Calculations on Cd2KRbAs2 in P4mm with HSEsol yield a calculated Eg of 0.71 eV.
With mBEEF, we obtain for HgLi2Se in Fm-3m a calculated Eg of 0.18 eV.